Relaxed structures from a DFT study of interstitial Li at the Ga core of the perfect 60° dislocation in GaAs (F-43m)

They can include metastable forms and reference structures, such as a clean host or a free molecule. Learned potentials proposed many of the starting structures, and made any amorphous part.

The defect in the dipole's cell (As288Ga288Li, charge -1), relaxed in r2SCAN:
577
Lattice="18.9511 -19.7375 -0.8986 22.6495 19.7375 0.508 0 0 16.0337" pbc="T T T"
As 24.769 -0.435 -0.218
As 23.002 -3.714 0.015
Ga 18.332 -2.881 0.001
Ga 25.303 -2.863 0.022
Ga 23.171 -6.174 0.143
As 16.097 -3.755 0.087
As 20.646 -16.857 0.206
Ga 23.024 -16.023 0.205
As 23.187 -13.556 0.235
As 25.605 -10.27 0.232
Ga 20.919 -9.455 0.222
As 20.866 -6.996 0.164
As 27.958 -6.909 0.209
Ga 16.263 -6.196 0.224
As 30.348 -3.406 0.185
Ga 16.113 -16.042 0.261
As 16.27 -13.588 0.324
Ga 25.551 -12.761 0.253
Ga 18.571 -12.744 0.264
As 18.616 -10.289 0.266
Ga 27.951 -9.427 0.273
Ga 30.298 -5.957 0.277
Ga 14.063 -9.483 0.386
As 14.009 -7.06 0.39
Ga 11.645 -3.02 0.415
As 11.139 -0.645 0.385
As 11.781 -10.287 0.512
Ga 32.926 -2.707 0.463
Ga 9.472 -6.369 0.622
As 33.608 -0.325 0.621
Ga 35.963 0.417 0.647
As 7.159 -7.046 0.729
As 9.47 -3.986 0.744
As 40.441 -0.436 0.654
As 36.463 2.852 0.83
Ga 5.171 -2.854 0.876
Ga 1.206 0.444 1.043
Ga 32.104 3.966 1.019
Ga 34.432 7.044 0.96
As 5.712 -0.437 1.071
Ga 8.136 0.332 1.067
As 8.822 2.746 1.139
As 32.124 6.36 1.062
Ga 29.809 10.283 1.172
Ga 30.243 0.91 1.262
As 29.822 3.285 1.289
Ga 11.356 3.453 1.268
As 11.313 6.006 1.253
Ga 13.649 6.927 1.331
Ga 27.541 7.109 1.288
As 13.655 9.45 1.277
As 27.508 9.524 1.284
Ga 16.003 10.27 1.349
As 16.067 12.755 1.349
Ga 25.329 13.595 1.346
Ga 25.451 3.732 1.429
As 18.404 6.15 1.416
As 25.306 6.184 1.376
Ga 20.712 6.979 1.417
As 20.669 9.442 1.382
Ga 22.974 10.28 1.361
As 23.027 12.738 1.382
Ga 18.427 13.555 1.392
As 18.631 16.018 1.45
As 25.504 16.046 1.418
As 14.444 -0.544 1.547
As 16.25 2.835 1.47
As 23.207 2.862 1.53
Ga 18.554 3.684 1.505
Ga 21.003 16.865 1.46
Ga 16.672 0.385 1.674
As 21.348 -0.442 1.765
As 28.243 -0.306 1.809
Ga 23.603 0.42 1.756
As 19.513 -3.719 2.028
Ga 21.787 -2.882 1.99
As 26.6 -3.642 2.061
Ga 14.93 -2.93 2.073
Ga 28.931 -2.694 2.095
Ga 19.531 -16.022 2.218
Ga 22.034 -12.733 2.24
As 22.088 -10.268 2.229
Ga 24.418 -9.448 2.225
As 17.414 -7.018 2.228
As 24.385 -6.974 2.162
Ga 19.691 -6.174 2.161
Ga 26.709 -6.118 2.185
As 17.198 -16.885 2.252
As 19.705 -13.564 2.26
Ga 15.163 -12.742 2.341
As 29.116 -10.312 2.295
Ga 17.474 -9.465 2.276
As 31.474 -6.877 2.304
As 15.191 -10.304 2.374
Ga 12.867 -6.267 2.413
Ga 33.853 -6.115 2.444
As 12.748 -3.854 2.399
Ga 10.634 -9.522 2.541
As 34.016 -3.637 2.487
Ga 32.348 0.697 2.522
As 10.611 -7.122 2.599
Ga 36.451 -2.861 2.555
As 36.989 -0.435 2.664
Ga 39.36 0.417 2.669
Ga 6.073 -6.205 2.758
Ga 8.462 -3.093 2.791
Ga 35.412 3.762 2.841
As 6.16 -3.773 2.854
As 35.523 6.192 2.936
As 2.278 -0.412 3.042
As 33.134 3.018 2.96
As 9.053 -0.726 3.093
Ga 4.654 0.438 3.074
As 5.205 2.867 3.106
Ga 7.652 3.623 3.138
Ga 30.982 7.113 3.095
As 7.758 6.115 3.163
Ga 10.137 6.896 3.235
As 30.96 9.518 3.153
As 12.666 2.707 3.311
Ga 28.717 3.98 3.29
As 28.683 6.378 3.294
Ga 12.484 10.33 3.258
Ga 26.386 10.322 3.304
As 26.421 12.755 3.338
Ga 13.147 0.235 3.429
Ga 14.987 3.637 3.431
As 14.876 6.124 3.36
As 21.879 6.159 3.43
Ga 17.207 6.964 3.406
Ga 24.159 7.003 3.382
As 17.18 9.441 3.364
As 24.11 9.456 3.361
Ga 19.51 10.261 3.385
As 19.573 12.727 3.395
Ga 21.902 13.563 3.395
Ga 24.436 16.892 3.439
As 19.763 2.857 3.536
As 26.575 2.934 3.468
Ga 22.039 3.702 3.516
As 22.102 16.022 3.454
As 17.891 -0.447 3.729
Ga 20.15 0.409 3.727
Ga 27.037 0.517 3.733
As 24.812 -0.416 3.803
As 23.012 -3.704 4.023
Ga 18.331 -2.882 4.01
Ga 25.316 -2.852 4.019
Ga 23.176 -6.167 4.149
As 16.096 -3.757 4.096
As 20.644 -16.856 4.213
Ga 23.023 -16.023 4.213
As 23.186 -13.556 4.243
As 25.604 -10.271 4.239
Ga 20.921 -9.452 4.23
As 20.87 -6.992 4.172
As 27.954 -6.911 4.211
Ga 16.262 -6.198 4.233
As 30.326 -3.417 4.172
Ga 16.101 -16.043 4.263
As 16.264 -13.587 4.33
Ga 25.55 -12.761 4.26
Ga 18.568 -12.744 4.27
As 18.617 -10.288 4.274
Ga 27.95 -9.429 4.278
Ga 30.293 -5.967 4.271
Ga 14.061 -9.487 4.393
As 14.007 -7.063 4.399
Ga 11.645 -3.02 4.425
As 11.141 -0.645 4.395
As 11.779 -10.296 4.52
Ga 32.863 -2.7 4.465
Ga 9.473 -6.369 4.631
As 33.398 -0.263 4.566
Ga 35.839 0.443 4.632
As 7.16 -7.048 4.739
As 40.439 -0.438 4.659
As 9.471 -3.986 4.753
As 36.438 2.861 4.825
Ga 5.174 -2.855 4.885
Ga 32.133 3.951 4.993
Ga 34.433 7.033 4.962
As 5.716 -0.439 5.078
Ga 8.139 0.331 5.075
Ga 1.205 0.445 5.05
As 8.823 2.745 5.147
As 32.122 6.345 5.07
As 29.883 3.15 5.23
Ga 29.811 10.28 5.183
Ga 11.356 3.453 5.276
As 11.313 6.005 5.26
Ga 13.649 6.927 5.338
Ga 27.543 7.113 5.31
As 13.655 9.449 5.283
As 27.51 9.526 5.303
As 18.404 6.148 5.425
As 25.304 6.195 5.393
Ga 20.711 6.978 5.428
As 20.669 9.44 5.392
Ga 16.001 10.272 5.356
Ga 22.974 10.278 5.372
As 23.029 12.735 5.391
As 16.065 12.759 5.351
Ga 18.425 13.556 5.399
Ga 25.331 13.592 5.36
As 25.507 16.044 5.428
As 16.25 2.835 5.48
As 23.2 2.864 5.545
Ga 18.555 3.683 5.515
Ga 25.434 3.748 5.46
As 18.625 16.019 5.451
Ga 20.998 16.863 5.466
As 14.443 -0.545 5.557
Ga 16.671 0.385 5.686
As 21.354 -0.44 5.774
As 28.255 -0.352 5.791
Ga 23.609 0.423 5.76
As 19.516 -3.717 6.036
Ga 21.791 -2.88 5.998
Ga 30.243 0.917 6.048
As 26.6 -3.649 6.069
Ga 14.93 -2.932 6.082
Ga 28.947 -2.757 6.112
Ga 19.526 -16.022 6.223
Ga 22.033 -12.733 6.247
As 22.088 -10.267 6.237
Ga 24.419 -9.449 6.233
As 17.416 -7.016 6.237
As 24.385 -6.974 6.169
Ga 19.694 -6.172 6.169
Ga 26.712 -6.127 6.191
As 17.188 -16.883 6.254
As 19.702 -13.564 6.267
Ga 15.169 -12.736 6.35
As 29.116 -10.312 6.301
Ga 17.476 -9.463 6.284
As 31.473 -6.878 6.305
As 15.193 -10.3 6.383
Ga 12.866 -6.27 6.421
Ga 33.852 -6.111 6.442
As 12.748 -3.857 6.408
Ga 10.634 -9.528 6.549
As 34.011 -3.625 6.471
As 10.61 -7.128 6.608
Ga 36.448 -2.856 6.554
As 36.942 -0.422 6.63
Ga 39.337 0.421 6.654
Ga 32.558 0.718 6.694
Ga 6.073 -6.209 6.769
Ga 8.461 -3.095 6.8
As 6.16 -3.776 6.864
Ga 35.447 3.779 6.855
As 35.529 6.204 6.948
As 2.286 -0.412 7.042
As 33.159 3.073 6.98
As 9.05 -0.727 7.103
Ga 4.659 0.44 7.079
As 5.207 2.868 7.112
Ga 7.653 3.624 7.145
Ga 30.993 7.102 7.105
As 7.758 6.116 7.17
Ga 10.137 6.896 7.243
As 30.961 9.508 7.162
As 12.664 2.705 7.319
Ga 28.765 3.91 7.262
As 28.708 6.319 7.284
Ga 12.485 10.329 7.264
Ga 26.389 10.314 7.324
Ga 13.143 0.234 7.438
Ga 14.984 3.636 7.439
As 14.874 6.123 7.367
As 21.879 6.158 7.442
Ga 17.205 6.961 7.412
Ga 24.159 7.006 7.4
As 17.179 9.437 7.367
As 24.109 9.456 7.375
Ga 19.508 10.259 7.392
As 19.575 12.724 7.399
As 26.422 12.749 7.352
Ga 21.903 13.561 7.402
Ga 24.437 16.895 7.443
As 19.764 2.856 7.549
As 26.596 2.92 7.471
Ga 22.04 3.701 7.534
As 22.106 16.019 7.456
As 17.896 -0.446 7.739
Ga 20.157 0.409 7.739
Ga 27.042 0.503 7.749
As 24.82 -0.429 7.808
As 23.013 -3.706 8.032
Ga 18.333 -2.881 8.019
Ga 25.32 -2.864 8.032
As 16.097 -3.757 8.104
As 20.644 -16.855 8.217
Ga 23.024 -16.022 8.218
As 25.604 -10.27 8.247
Ga 20.922 -9.451 8.239
As 20.871 -6.991 8.181
As 27.955 -6.914 8.22
Ga 16.263 -6.198 8.241
Ga 23.178 -6.168 8.159
As 30.334 -3.432 8.194
Ga 16.113 -16.038 8.276
As 16.267 -13.583 8.341
As 23.187 -13.555 8.25
Ga 25.551 -12.761 8.268
Ga 18.571 -12.742 8.28
As 18.618 -10.286 8.283
Ga 27.951 -9.433 8.286
Ga 30.298 -5.985 8.279
Ga 14.062 -9.486 8.403
As 14.007 -7.063 8.408
Ga 11.644 -3.024 8.433
As 11.139 -0.648 8.403
As 11.779 -10.295 8.531
Ga 32.876 -2.745 8.474
Ga 9.471 -6.375 8.64
As 40.444 -0.436 8.638
As 7.159 -7.057 8.747
As 33.514 -0.324 8.654
Ga 35.929 0.445 8.666
As 9.469 -3.991 8.762
As 36.45 2.87 8.846
Ga 5.172 -2.853 8.892
Ga 1.209 0.446 9.044
Ga 32.142 3.956 9.032
Ga 34.436 7.035 8.979
As 5.715 -0.437 9.086
Ga 8.138 0.332 9.084
As 32.125 6.348 9.09
As 8.822 2.746 9.155
Ga 29.811 10.269 9.192
As 29.901 3.133 9.27
Ga 11.355 3.453 9.284
As 11.312 6.005 9.268
Ga 13.648 6.926 9.347
Ga 27.568 7.054 9.318
As 13.654 9.449 9.29
As 27.52 9.483 9.306
As 16.069 12.751 9.344
As 18.401 6.149 9.433
As 25.312 6.182 9.401
Ga 20.707 6.979 9.436
As 20.666 9.441 9.399
Ga 16.003 10.266 9.358
Ga 22.97 10.279 9.382
As 23.027 12.737 9.399
Ga 18.428 13.554 9.401
Ga 25.327 13.601 9.364
As 18.635 16.018 9.442
As 25.504 16.05 9.434
As 16.247 2.834 9.488
Ga 18.551 3.683 9.523
Ga 25.462 3.735 9.481
Ga 21.007 16.864 9.466
As 14.44 -0.547 9.564
As 23.22 2.859 9.554
Ga 16.667 0.384 9.691
As 21.37 -0.438 9.783
As 28.282 -0.349 9.813
Ga 23.633 0.42 9.78
As 19.517 -3.716 10.044
Ga 21.793 -2.88 10.008
As 26.6 -3.65 10.084
Ga 14.928 -2.933 10.09
Ga 28.944 -2.762 10.124
Ga 30.29 0.905 10.078
Ga 19.538 -16.019 10.231
As 22.091 -10.265 10.245
Ga 24.421 -9.448 10.242
As 17.416 -7.016 10.245
As 24.388 -6.972 10.179
Ga 19.694 -6.171 10.177
Ga 26.716 -6.128 10.202
As 17.204 -16.879 10.264
As 19.708 -13.561 10.276
Ga 22.037 -12.73 10.256
As 29.115 -10.313 10.311
Ga 17.476 -9.463 10.293
As 31.478 -6.882 10.315
Ga 15.17 -12.736 10.362
As 15.192 -10.301 10.392
Ga 12.865 -6.272 10.43
Ga 33.866 -6.148 10.445
As 12.747 -3.858 10.416
As 34.051 -3.673 10.456
Ga 10.631 -9.532 10.561
As 10.609 -7.131 10.617
Ga 36.484 -2.871 10.557
As 37.034 -0.443 10.631
Ga 39.398 0.422 10.656
Ga 32.659 0.73 10.708
Ga 6.072 -6.206 10.773
Ga 8.461 -3.094 10.807
As 6.159 -3.774 10.871
Ga 35.448 3.781 10.877
As 2.279 -0.408 11.047
As 33.154 3.087 11.025
As 35.528 6.205 10.964
As 9.05 -0.726 11.111
Ga 4.654 0.44 11.085
As 5.205 2.868 11.119
Ga 30.988 7.095 11.13
Ga 7.652 3.623 11.153
As 7.758 6.116 11.178
As 30.959 9.502 11.174
As 12.664 2.706 11.328
As 28.721 6.27 11.307
Ga 10.137 6.894 11.252
Ga 12.485 10.322 11.275
Ga 26.385 10.318 11.308
As 26.42 12.753 11.348
Ga 13.144 0.234 11.446
Ga 14.984 3.637 11.447
Ga 28.809 3.843 11.384
As 14.874 6.124 11.376
As 21.878 6.157 11.445
Ga 17.204 6.963 11.421
Ga 24.16 7 11.406
As 17.178 9.44 11.375
As 24.109 9.453 11.377
Ga 19.507 10.261 11.401
As 19.573 12.726 11.406
Ga 21.901 13.565 11.409
As 26.61 2.902 11.495
Ga 22.042 3.7 11.537
As 22.104 16.023 11.463
Ga 24.436 16.897 11.452
As 19.764 2.856 11.551
As 17.89 -0.448 11.74
Ga 20.15 0.408 11.738
As 24.848 -0.427 11.827
Ga 27.089 0.489 11.813
As 23.013 -3.706 12.041
Ga 18.33 -2.883 12.026
As 16.095 -3.759 12.112
Ga 25.319 -2.864 12.051
As 20.649 -16.854 12.228
Ga 23.027 -16.021 12.228
Ga 20.923 -9.451 12.248
As 20.871 -6.991 12.189
As 27.959 -6.907 12.234
Ga 16.26 -6.2 12.249
Ga 23.177 -6.169 12.168
As 30.345 -3.406 12.212
Ga 16.126 -16.034 12.286
As 16.273 -13.581 12.35
As 23.189 -13.554 12.26
Ga 25.553 -12.76 12.277
Ga 18.576 -12.74 12.289
As 18.619 -10.285 12.292
As 25.607 -10.268 12.257
Ga 27.955 -9.43 12.297
Ga 30.312 -5.997 12.298
Ga 14.056 -9.493 12.413
As 14.005 -7.068 12.416
Ga 11.644 -3.021 12.441
As 11.138 -0.646 12.412
As 11.773 -10.307 12.541
Ga 32.99 -2.803 12.473
Ga 9.471 -6.37 12.647
Li 30.923 -0.554 12.598
As 33.672 -0.391 12.603
As 40.457 -0.437 12.661
Ga 36.052 0.447 12.657
As 7.158 -7.048 12.753
As 9.469 -3.987 12.769
Ga 5.17 -2.853 12.9
As 36.466 2.879 12.86
Ga 34.42 7.019 12.996
As 5.71 -0.436 13.094
Ga 8.134 0.331 13.091
Ga 1.217 0.447 13.06
Ga 32.072 3.915 13.094
As 32.111 6.318 13.108
As 8.82 2.746 13.163
Ga 29.808 10.28 13.197
Ga 11.354 3.452 13.293
As 11.312 6.005 13.278
Ga 27.547 7.098 13.292
As 13.654 9.448 13.302
As 27.51 9.515 13.293
As 29.891 2.97 13.39
As 18.402 6.15 13.441
As 25.311 6.177 13.402
Ga 13.648 6.925 13.356
Ga 20.71 6.979 13.443
As 20.667 9.442 13.407
Ga 16.004 10.264 13.371
Ga 22.972 10.281 13.386
As 16.069 12.748 13.364
As 23.026 12.739 13.406
Ga 18.43 13.55 13.412
Ga 25.328 13.596 13.369
As 25.503 16.048 13.442
As 16.249 2.835 13.495
Ga 18.553 3.684 13.529
Ga 25.461 3.723 13.498
As 18.639 16.013 13.462
Ga 21.011 16.865 13.478
As 14.443 -0.544 13.572
As 23.211 2.861 13.556
Ga 16.672 0.385 13.699
As 21.349 -0.443 13.777
Ga 23.604 0.418 13.77
As 28.334 -0.349 13.867
Ga 21.788 -2.883 14.015
As 19.513 -3.719 14.052
As 26.588 -3.663 14.097
Ga 14.93 -2.93 14.098
Ga 19.538 -16.021 14.242
As 24.382 -6.98 14.188
Ga 19.692 -6.174 14.185
Ga 26.707 -6.134 14.218
Ga 28.923 -2.76 14.166
As 17.206 -16.881 14.277
As 19.707 -13.563 14.286
Ga 22.036 -12.733 14.265
As 22.088 -10.269 14.254
As 29.116 -10.311 14.322
Ga 17.474 -9.464 14.301
Ga 24.417 -9.453 14.251
As 17.414 -7.018 14.253
As 31.478 -6.876 14.341
Ga 15.168 -12.74 14.37
As 15.192 -10.303 14.4
Ga 12.867 -6.267 14.437
As 12.749 -3.854 14.424
Ga 33.866 -6.137 14.465
As 34.052 -3.663 14.518
Ga 10.633 -9.522 14.566
As 10.611 -7.122 14.624
Ga 36.483 -2.869 14.574
Ga 32.661 0.606 14.614
As 37.036 -0.445 14.671
Ga 39.395 0.419 14.676
Ga 6.072 -6.205 14.782
Ga 8.46 -3.093 14.816
Ga 30.274 0.844 14.782
As 6.158 -3.773 14.879
Ga 35.428 3.766 14.896
As 33.158 3.011 15.021
As 35.53 6.194 14.972
As 9.05 -0.725 15.119
As 2.277 -0.41 15.065
Ga 4.653 0.44 15.098
As 5.205 2.868 15.13
Ga 30.974 7.118 15.126
Ga 7.652 3.623 15.162
As 7.758 6.116 15.188
As 30.96 9.521 15.177
As 12.665 2.707 15.336
Ga 28.761 3.986 15.29
As 28.677 6.38 15.292
Ga 10.137 6.895 15.261
Ga 12.485 10.326 15.285
Ga 26.387 10.316 15.319
As 14.876 6.124 15.385
Ga 17.206 6.964 15.431
Ga 24.162 7.004 15.406
As 17.179 9.44 15.388
As 24.109 9.456 15.384
Ga 19.509 10.261 15.41
As 19.573 12.727 15.419
As 26.421 12.751 15.358
Ga 21.902 13.565 15.419
Ga 13.145 0.235 15.454
As 26.621 2.892 15.491
Ga 14.986 3.637 15.455
Ga 22.039 3.699 15.542
As 21.881 6.158 15.453
As 22.102 16.024 15.478
Ga 24.435 16.895 15.462
As 19.762 2.857 15.559
Ga 20.155 0.409 15.747
As 17.894 -0.446 15.751
Ga 27.009 0.434 15.791
